DFT results

Cu3TiTa3O11 in Cc; r2SCAN+U; magnetic moment per atom: 0.00 μB/atom
Cs2Zn3Sn2 in I213; HSE06; magnetic moment per atom: 0.00 μB/atom
trigonal V2Si3O9 in P321, no. 150; r2SCAN+U; magnetic moment per atom: 0.00 μB/atom
rhombohedral Li2LuCu2Te4 in R-3m, no. 166; r2SCAN+D4; magnetic moment per atom: 0.00 μB/atom
rhombohedral NaIrO2 in R-3m, no. 166; r²SCAN; magnetic moment per atom: 0.00 μB/atom
monoclinic SrLaTiN3 in C2/c, no. 15; HSEsol; magnetic moment per atom: 0.00 μB/atom
CdHfF6 in Fm-3m; r²SCAN; magnetic moment per atom: 0.00 μB/atom
trigonal LaZnGa2AlP4O in P3m1, no. 156; HSE06; magnetic moment per atom: 0.00 μB/atom
orthorhombic Na2GeS3 in Aea2, no. 41; r²SCAN; magnetic moment per atom: 0.00 μB/atom
tetragonal Mg12GaP3N4 in P4/mmm, no. 123; r²SCAN; magnetic moment per atom: 0.02 μB/atom
tetragonal La3Th2As5 in I4/mmm, no. 139; r2SCAN+rVV10; magnetic moment per atom: 0.00 μB/atom
tetragonal Zn2SnS4 in I-42m, no. 121; r²SCAN; magnetic moment per atom: 0.00 μB/atom